First-principles data

| formula | symmetry | system | theory | remark | result | measured |
|---|---|---|---|---|---|---|
| Ba2BiSbO6 | #148 | +1% (0001) biaxial strain, out-of-plane dimension fixed | DFT-HSE06 | - | threshold energy for strong absorption (10 per micrometer) 3.922 eV; power reflection coefficient at 589 nm 13.34 %; real part of the complex refractive index at 589 nm 2.151; k at 589 nm 0.000; real part of the complex refractive index at 193 nm 1.933; k at 193 nm 0.828 | - |
| KFeF6 | #148 | in the KOsF6 lattice | DFT-PBEsol | - | threshold energy for strong absorption (10 per micrometer) 2.206 eV; power reflection coefficient at 589 nm 16.98 %; real part of the complex refractive index at 589 nm 2.369; k at 589 nm 0.253; real part of the complex refractive index at 193 nm 0.929; k at 193 nm 1.685 | - |
| TiZr3S6Se2 | R-3m | - | DFT-r2SCAN | - | threshold energy for strong absorption (10 per micrometer) 1.655 eV; power reflection coefficient at 589 nm 42.36 %; real part of the complex refractive index at 589 nm 3.612; k at 589 nm 1.948; real part of the complex refractive index at 193 nm 1.634; k at 193 nm 1.768 | - |
| Rb2PbCd2Se4 | #12 | - | M05 | - | threshold energy for strong absorption (10 per micrometer) 3.939 eV; power reflection coefficient at 589 nm 16.98 %; real part of the complex refractive index at 589 nm 2.401; k at 589 nm 0.000; real part of the complex refractive index at 193 nm 1.938; k at 193 nm 1.827 | - |
| Ti3Si4C7 | R3m | at 4.5 GPa | DFT-HSE06 | - | threshold energy for strong absorption (10 per micrometer) 1.993 eV; power reflection coefficient at 589 nm 36.38 %; real part of the complex refractive index at 589 nm 3.881; k at 589 nm 0.759; real part of the complex refractive index at 193 nm 2.199; k at 193 nm 1.630 | - |
| 4H-tin disulfide | - | at a pressure of 4 GPa | TASK | - | threshold energy for strong absorption (10 per micrometer) 2.989 eV; power reflection coefficient at 589 nm 23.12 %; real part of the complex refractive index at 589 nm 2.852; k at 589 nm 0.001; real part of the complex refractive index at 193 nm 3.197; k at 193 nm 1.536 | SnS2 (P-3m1) at ambient pressure: refractive index 2.16 (along c) |
| Pb5Ge3O8 | I4mm | - | revPBE0 | doubtful: the result may have an error that comes from the set-up or the analysis | threshold energy for strong absorption (10 per micrometer) 3.545 eV | - |
| Sn3PbO8 | #6 | biaxially strained by +2% in the (001) plane | SCAN+rVV10 | - | threshold energy for strong absorption (10 per micrometer) 2.450 eV; power reflection coefficient at 589 nm 18.68 %; real part of the complex refractive index at 589 nm 2.471; k at 589 nm 0.328; real part of the complex refractive index at 193 nm 1.950; k at 193 nm 0.688 | - |
| InCdGaF6 | #149 | - | DFT-r2SCAN | - | threshold energy for strong absorption (10 per micrometer) 3.624 eV; power reflection coefficient at 589 nm 7.046 %; real part of the complex refractive index at 589 nm 1.723; k at 589 nm 0.000; real part of the complex refractive index at 193 nm 1.466; k at 193 nm 0.475 | - |
| ScSiIO6 | #149 | - | DFT-r2SCAN | - | threshold energy for strong absorption (10 per micrometer) 2.312 eV; power reflection coefficient at 589 nm 29.15 %; real part of the complex refractive index at 193 nm 2.036; k at 193 nm 1.791 | - |
| silver indium telluride | #29 | - | DFT-r2SCAN | - | threshold energy for strong absorption (10 per micrometer) 1.509 eV; power reflection coefficient at 589 nm 30.50 %; real part of the complex refractive index at 589 nm 3.081; k at 589 nm 1.038; real part of the complex refractive index at 193 nm 1.370; k at 193 nm 1.987 | AgInTe2 (chalcopyrite, I-42d): refractive index 3.4 |
| K2NiF4-type Ca2GeO4 | I4/mmm | +1.5% biaxial strain in the (100) plane, other dimensions held | DFT-PBEsol | - | threshold energy for strong absorption (10 per micrometer) 4.411 eV; power reflection coefficient at 589 nm 12.50 %; real part of the complex refractive index at 589 nm 2.094; k at 589 nm 0.000; real part of the complex refractive index at 193 nm 2.362; k at 193 nm 0.968 | - |
| CaZrPb2O6 | #216 | - | DFT-HSE06 | - | threshold energy for strong absorption (10 per micrometer) 4.911 eV; power reflection coefficient at 589 nm 13.61 %; real part of the complex refractive index at 589 nm 2.169; k at 589 nm 0.000; real part of the complex refractive index at 193 nm 2.259; k at 193 nm 1.310 | - |
| calcium nitride | #194 | - | DFT (LDA) | - | threshold energy for strong absorption (10 per micrometer) 2.200 eV; power reflection coefficient at 589 nm 24.88 %; real part of the complex refractive index at 589 nm 2.922; k at 589 nm 0.420; real part of the complex refractive index at 193 nm 2.127; k at 193 nm 1.172 | - |
| CrRuP | Pnma | at 2.5 GPa | DFT-r2SCAN | - | threshold energy for strong absorption (10 per micrometer) 0.990 eV; power reflection coefficient at 589 nm 54.72 %; real part of the complex refractive index at 589 nm 4.831; k at 589 nm 2.946; real part of the complex refractive index at 193 nm 1.940; k at 193 nm 2.000 | - |
| PbZn5S4Te2 | #146 | - | DFT-HSE06 | - | threshold energy for strong absorption (10 per micrometer) 3.461 eV; power reflection coefficient at 589 nm 19.92 %; real part of the complex refractive index at 589 nm 2.612; k at 589 nm 0.000; real part of the complex refractive index at 193 nm 2.293; k at 193 nm 1.876 | - |
| In2PbZrO6 | #146 | in the Sc2PbZrO6 lattice | DFT-PBEsol | - | threshold energy for strong absorption (10 per micrometer) 3.028 eV; power reflection coefficient at 589 nm 18.95 %; real part of the complex refractive index at 589 nm 2.542; k at 589 nm 0.000; real part of the complex refractive index at 193 nm 2.033; k at 193 nm 1.602 | - |
| Mg2HgZnS4 | Cm | -3% biaxial strain in the (010) plane | DFT-HSE06 | - | threshold energy for strong absorption (10 per micrometer) 3.529 eV; power reflection coefficient at 589 nm 15.72 %; real part of the complex refractive index at 589 nm 2.314; k at 589 nm 0.000; real part of the complex refractive index at 193 nm 2.788; k at 193 nm 0.838 | - |
| CaZnCdTeO6 | #146 | - | DFT-PBEsol | - | threshold energy for strong absorption (10 per micrometer) 3.310 eV; power reflection coefficient at 589 nm 14.81 %; real part of the complex refractive index at 589 nm 2.251; k at 589 nm 0.012; real part of the complex refractive index at 193 nm 2.273; k at 193 nm 0.425 | - |
| POCl3 | Pmn21 | at 1.5 GPa | HSE06+D3 | - | threshold energy for strong absorption (10 per micrometer) 7.229 eV; power reflection coefficient at 589 nm 6.066 %; real part of the complex refractive index at 589 nm 1.654; k at 589 nm 0.000; real part of the complex refractive index at 193 nm 1.966; k at 193 nm 0.008 | - |
| calcium arsenide | #194 | - | DSH | - | threshold energy for strong absorption (10 per micrometer) 3.191 eV; power reflection coefficient at 589 nm 19.46 %; real part of the complex refractive index at 589 nm 2.579; k at 589 nm 0.000; real part of the complex refractive index at 193 nm 1.604; k at 193 nm 1.877 | - |
| CaGeSe2 | #227 | - | WC | - | threshold energy for strong absorption (10 per micrometer) 2.279 eV; power reflection coefficient at 589 nm 38.87 %; real part of the complex refractive index at 589 nm 4.285; k at 589 nm 0.329; real part of the complex refractive index at 193 nm 0.583; k at 193 nm 1.849 | - |
| InSbSSe2 | P3m1 | -1% uniaxial strain along [11-20] | OFR2 | - | threshold energy for strong absorption (10 per micrometer) 1.637 eV; power reflection coefficient at 589 nm 45.88 %; real part of the complex refractive index at 589 nm 4.020; k at 589 nm 2.124; real part of the complex refractive index at 193 nm 1.293; k at 193 nm 1.598 | - |
| MgZn5S6 | #21 | -3% axial strain along [001] at fixed cross-section | DFT-PBEsol | - | threshold energy for strong absorption (10 per micrometer) 3.778 eV; power reflection coefficient at 589 nm 20.59 %; real part of the complex refractive index at 589 nm 2.661; k at 589 nm 0.001; real part of the complex refractive index at 193 nm 2.372; k at 193 nm 2.198 | - |
| Cd5BeSSe5 | #156 | - | DFT-HSE06 | - | threshold energy for strong absorption (10 per micrometer) 3.272 eV; power reflection coefficient at 589 nm 19.51 %; real part of the complex refractive index at 589 nm 2.564; k at 589 nm 0.203; real part of the complex refractive index at 193 nm 2.271; k at 193 nm 1.592 | - |
| AgGaSO | #5 | - | evGW@r2SCAN | doubtful: a label or description may not fit the structure that was computed | threshold energy for strong absorption (10 per micrometer) 3.754 eV; power reflection coefficient at 589 nm 16.80 %; real part of the complex refractive index at 589 nm 2.389; k at 589 nm 0.004; real part of the complex refractive index at 193 nm 2.424; k at 193 nm 1.090 | - |
| ordered Ga0.5Al0.5P0.625As0.375 | #25 | at a pressure of 4 GPa | DFT-PBEsol | - | threshold energy for strong absorption (10 per micrometer) 2.701 eV; power reflection coefficient at 589 nm 33.22 %; real part of the complex refractive index at 589 nm 3.719; k at 589 nm 0.072; real part of the complex refractive index at 193 nm 1.314; k at 193 nm 2.875 | - |
| MgMoN2 | #186 | - | DFT-PBEsol | - | threshold energy for strong absorption (10 per micrometer) 1.429 eV; power reflection coefficient at 589 nm 38.26 %; real part of the complex refractive index at 589 nm 4.057; k at 589 nm 0.844; real part of the complex refractive index at 193 nm 2.002; k at 193 nm 2.370 | - |
| ytterbium(II) iodide | #58 | +1.8% shear deformation between [001] and [100] | EV93 | - | threshold energy for strong absorption (10 per micrometer) 5.050 eV; power reflection coefficient at 589 nm 11.29 %; real part of the complex refractive index at 589 nm 2.012; k at 589 nm 0.000; real part of the complex refractive index at 193 nm 2.392; k at 193 nm 1.607 | - |
| AgGa2PSe2 | #119 | - | HSEsol | - | threshold energy for strong absorption (10 per micrometer) 2.754 eV; power reflection coefficient at 589 nm 26.10 %; real part of the complex refractive index at 589 nm 3.070; k at 589 nm 0.228; real part of the complex refractive index at 193 nm 2.408; k at 193 nm 2.080 | - |
| Ag3AlGa2S6 | #157 | P31m configuration, 33% heteroatomic pairs | DFT-HSE06 | - | threshold energy for strong absorption (10 per micrometer) 3.132 eV; power reflection coefficient at 589 nm 23.21 %; real part of the complex refractive index at 589 nm 2.859; k at 589 nm 0.001; real part of the complex refractive index at 193 nm 2.491; k at 193 nm 1.601 | - |
| CaLa2HfO6 | #187 | - | DFT-HSE06 | - | threshold energy for strong absorption (10 per micrometer) 6.007 eV; power reflection coefficient at 589 nm 10.91 %; real part of the complex refractive index at 589 nm 1.987; k at 589 nm 0.002; real part of the complex refractive index at 193 nm 2.531; k at 193 nm 0.320 | - |